Within TM, Zr6AgIn (Pm-3, cubic) is found to have a density of states within about 0.4 eV of the Fermi level of 0.995 states/eV per atom.
TaNbRh4Al6 (I4/mmm, tetragonal) was studied in WC+SOC, where its density of states within about 0.4 eV of the Fermi level equals 0.375 states/eV per atom.